Calculated properties

At the MACE-MPA-0 (machine-learned potential) level, tetragonal CoRhMo2 [P4/mmm, no. 123] shows an elastic constant C44 of 147.7 GPa, a Hill-averaged Poisson ratio of 0.295, a vL (polycrystal) of 6.352 km s⁻¹, a transverse elastic wave velocity in the polycrystal of 3.425 km s⁻¹ and a θD from elastic constants of 473.5 K.
At the GGA-PBEsol level, tetragonal Al4NiPtRu2 [P4mm, no. 99] shows an elastic constant C33 of 349.2 GPa, an elastic constant C44 of 106.2 GPa, a Hill-averaged Poisson ratio of 0.290, a vL (polycrystal) of 6.092 km s⁻¹, a transverse elastic wave velocity in the polycrystal of 3.311 km s⁻¹ and a θD from elastic constants of 466.6 K.
At the HSE level, tetragonal TlNa2PSe4 [I-42m, no. 121] shows an enthalpy of formation of -0.69 eV per atom.
According to TASK, hexagonal CuCo3LuC [P6/mmm, no. 191] ([0001] axis strained uniaxially by +1.6%) has a N(E) within ~0.4 eV of EF of 0.919 states/eV per atom.
At the r²SCAN level, hexagonal V5Ge3 [P63/mcm, no. 193] (under biaxial strain of +1.5% in the (0001) plane) (remark: doubtful) shows a N(E) within ~0.4 eV of EF of 0.702 states/eV per atom, a spin polarization P close to the Fermi level of 18.75 %, a maximum local spin moment of 1.232 μ_B, a strain energy of 7.359 meV/atom and a direction-averaged in-plane stress σip (positive for tension) of 5.672 GPa.
According to GGA-PBEsol, orthorhombic PdNiY2As2 [Pmc21, no. 26] has a N(E) within ~0.4 eV of EF of 0.381 states/eV per atom.
At the SevenNet-0 (machine-learned potential) level, tetragonal CoTi2Si2 [P4/mbm, no. 127] shows an enthalpy of formation of -0.80 eV per atom.
According to HSE, Si3GeC4 [Cm] (Cm order with 33% unlike pairs) has a relative energy vs. the Cm ordering with 42% heteroatomic pairs of -0.859 meV/atom.
At the PET-OMAD-S (machine-learned potential) level, monoclinic ordered CdAl1.5Ga0.5Te4 [C2, no. 5] shows an enthalpy of formation of -0.38 eV per atom.
At the vdW-DF-cx level, NaFeP [P4/nmm] shows a bulk modulus B0 of 58 GPa.
According to HSE, monoclinic TiCaGe2O7 [C2, no. 5] has a minimum first-shell distance around O of 1.720 Å and a maximum first-shell bond length around oxygen of 1.927 Å.
According to GGA-PBEsol, rhombohedral AgK2Cs3Sb2 [R-3m, no. 166] (under biaxial strain of -2.4% in the (10-10) plane) has a computed bandgap energy of 1.19 eV.
According to LDA, tetragonal Ga2PtMn [P4/mmm, no. 123] (remark: not the ground state; doubtful: it includes the strain energy of another functional's geometry) has an enthalpy of formation of -0.28 eV per atom.
At the TASK level, rhombohedral VRb3SeTe3 [R3m, no. 160] shows a directional harmonic mean hole mass ⟨1/mh*⟩⁻¹ of 0.973 mₑ.
At the HSE06+D3 level, tetragonal NaHSe (sodium hydroselenide) [P4/nmm, no. 129] (remark: doubtful: two programs disagree under rev-vdW-DF2) shows a computed bandgap energy of 3.41 eV.
According to HSE12+SOC, CsCl-type LaMg has a N(E) within ~0.2 eV of EF of 0.843 states/eV per atom, an average Fermi velocity of 3.982 10⁵ m/s, a modulus of rigidity (Hill average) of 22.48 GPa, a Hill-averaged Young's modulus of 55.15 GPa, an elastic constant C11 of 47.57 GPa and an elastic constant C12 of 26.64 GPa.
At the LAK level, tetragonal Zr2HfGeO8 [I4/mmm, no. 139] (remark: doubtful: it includes the strain energy of another functional's geometry) shows an enthalpy of formation of -3.05 eV per atom.
At the r2SCAN+D3(BJ) level, alpha-O [C2/m] (started as C2/c) shows a cell volume per atom of 17.4 Å^3/atom.
According to r2SCAN+rVV10, monoclinic C6H18Si2Te [C2/c, no. 15] has a directional harmonic mean hole mass ⟨1/mh*⟩⁻¹ of 3.141 mₑ.
At the PBE+U level, K2MnFeF7 [Imma] shows a maximum local spin moment of 4.660 μ_B.
At the PET-MAD-S 1.6 (machine-learned potential) level, tetragonal AgZrHf [P4/mmm, no. 123] shows a modulus of rigidity (Hill average) of 44.84 GPa, a Hill-averaged Young's modulus of 117.1 GPa, a relative energy E_rel (reference: P4/nmm structure) of 1.54 meV/atom, a Hill-averaged Poisson ratio of 0.305, a vL (polycrystal) of 4.002 km s⁻¹ and a transverse elastic wave velocity in the polycrystal of 2.119 km s⁻¹.
At the r²SCAN level, CsRbK2Cl4 [P2/m] shows an electron effective mass of 0.44 mₑ.
At the LDA level, monoclinic Sn6Ag2AuPd [P2, no. 3] ([100] axis strained uniaxially by +0.8%) shows a computed bandgap energy of 0.00 eV.
According to HSE06+D3(BJ), FeTeCl7 [P1] (at 4 GPa) has a magnetic moment per atom of 0.56 μB per atom.